compound, space group, system, experimental value, method, remark, electron affinity [eV]
rhombohedral indium aluminum antimonide InAlSb₂ (112̄0), R3m, 11.4 Å film, -, r2SCAN+rVV10, -, 4.11
monoclinic scandium aluminum nitride Sc₃AlN₄ (0 1 0), C2/m, 4.7 Å film, -, HSEsol, -, 2.75
rhombohedral cadmium zinc oxide CdZnO₂ (112̄0), R3m, 8.3 Å film, -, DFT-PBEsol, -, 4.87
Hg₆O₇Si₂, -, 2D sheet, -, HSE06@PBE, -, 3.19
trigonal GeSi₅ (112̄0), P3m1, "3.9 Å film, hydrogen-capped", -, HSEsol, -, 2.77
monoclinic Be₃SSe₂TeZn (0 1 0), Cm, 3.8 Å film, -, HSE06@PBE, -, 3.45
α-bismuth selenide, -, "2D sheet, 3 layers", -, r2SCAN+D3(BJ), -, 5.06
tetragonal yttrium scandium indium nitride Y₂ScInN₄ (1 0 0), I4/mmm, 9.5 Å film, -, DFT-PBE, -, 3.04
trigonal magnesium cadmium sulfide MgCdS₂ (112̄0), P3m1, 12.2 Å film, -, DFT-r2SCAN, -, 3.70
trigonal arsenic triiodide, P3̄1m, "2D sheet, 3 layers", -, HSE06+D3(BJ), -, 3.94
trigonal Ge₂SiSn (112̄0), P3m1, "8.2 Å film, hydrogen-capped", -, DFT-PBEsol, -, 3.36
A-type lutetium oxide (0001), -, 11.4 Å film, Lu2O3 (Ia-3): electron affinity 2 eV, HSE06@PBE, -, 2.37
monoclinic indium aluminum phosphide In₂AlP₃ (0 1 0), Cc, 10.5 Å film, -, HSE06@PBE, -, 3.55
1T-SnSe2, P-3m1, "sheet, 2 layers", SnSe2 (P-3m1): electron affinity 5.18 eV (n-type), DFT (LDA), -, 5.64
orthorhombic As₂Ga₃P (1 0 0), Imm2, 3.9 Å film, -, DFT-PBEsol, -, 3.74
Sc2SnO5, -, "(001) film, about 10 Å thick (on the ordered crystal's own axes), with S for the outermost O", -, DFT-PBEsol, -, 5.69
cadmoselite (cadmium selenide), -, "(101̄0)-oriented surface, 7.4 Å film", "CdSe (hexagonal, P63mc): electron affinity 4.95 eV", DFT-r2SCAN, -, 4.17
monoclinic indium monosulfide, C2/m, "2D sheet, 3 layers", -, PBE+D3(BJ), -, 3.96
3R-MoS2, R3m, "sheet, 4 layers", MoS2 (P63/mmc): electron affinity 4 eV, rVV10, doubtful, 4.50
alpha-tin monoxide, -, "2D sheet, 3 layers", "SnO (P4/nmm): electron affinity 3.8 eV (printed film about 4 nm thick, UPS)", DFT (LDA), -, 3.94
cubic gallium arsenide (1 1 0), -, 14.3 Å film, "electron affinity 4.07 eV (single crystal, (110) face, photoelectric threshold minus gap)", DFT-PBE, -, 4.13
monoclinic magnesium metavanadate (1 1 0), C2/m, 12.7 Å film, -, DFT-PBE, -, 4.72
monoclinic MoSSe, Pm, "2D sheet, 1 layer", -, LAK, doubtful, 4.40
rhombohedral GeSeSnTe (112̄0), R3m, 4.2 Å film, -, DFT (LDA), -, 4.14
C, Fd-3m, "(111) surface, 8.2 Å film, hydrogen-capped", -, DFT-r2SCAN, -, 0.44
Sn2MgCdO4, -, sheet, -, DFT-r2SCAN, doubtful, 3.56
molybdenum tungsten sulfide MoW₂S₆, -, "neutral sulfur antisite on the molybdenum site in a sheet, 36-atom cell", -, DFT-PBEsol, -, 4.85
Zn2AsI, P3m1, "(11-20) surface, 4.2 Å film", -, DFT-PBEsol, -, 3.07
half-Heusler GePtTi (1 1 0), F4̄3m, 10.4 Å film, -, DFT (LDA), -, 4.42
orthorhombic B₃NP₂ (1 0 0), Imm2, 6.0 Å film, -, DFT-r2SCAN, -, 4.52
B4 magnesium oxide (112̄0), -, 9.9 Å film, MgO (Fm-3m): electron affinity 1 eV, DFT (LDA), -, 2.97
MgZnO2, P4/mmm, "(110) surface, 10.6 Å film", -, PBE+D3(BJ), -, 3.16